Computed values

When HgAlGaSe₂ (C2/m, no. 12) is calculated with AK13 (remark: doubtful), the effective mass of electrons is 0.51 mₑ.

We ran r²SCAN on CaSbO₄ (P-1, no. 2) and found that its effective mass of electrons is 0.78 mₑ.

When In₃GaAl₄As₈ (Pm, no. 6) is calculated with r²SCAN, the effective mass of electrons is 0.09 mₑ.

When Ga₂SiSe (I-42d, no. 122) is calculated with GGA-PBEsol, the effective mass of electrons is 0.07 mₑ.

We ran HSE on scheelite-type strontium molybdate and found that its effective mass of electrons is 2.15 mₑ.

We ran r²SCAN+D3(BJ) on strontium metavanadate (SrV₂O₆) (C2/m, no. 12) (remark: doubtful) and found that its effective mass of electrons is 1.97 mₑ.

When Pb₂Cd₂S₃Te (Cm, no. 8) is calculated with r²SCAN+SOC, the effective mass of electrons is 0.28 mₑ.

When InPS₂Se₂ (C2, no. 5) is calculated with GGA-PBEsol, the effective mass of electrons is 0.87 mₑ.

When ZnCd₄S₄Se (P1, no. 1) is calculated with BEEF-vdW, the effective mass of electrons is 0.12 mₑ.

We ran GGA-PBEsol on BeAg₂SnTeS₃ (P1, no. 1) and found that its effective mass of electrons is 0.12 mₑ.

We ran r²SCAN+SOC on Fr3Cu2AgSb2 (C2/m) and found that its effective mass of electrons is 0.36 mₑ.

We ran r²SCAN on Zn₆Cd₂SeTe₇ (Pmm2, no. 25) and found that its effective mass of electrons is 0.12 mₑ.